Calculated properties

## RhAl (space group Pm-3m), Ru_Al
RPBE results
remark: it's magnetic in only some functionals
on-site magnetic moment of the Ru point defect, component along the net moment of the supercell: 1.12 Bohr magnetons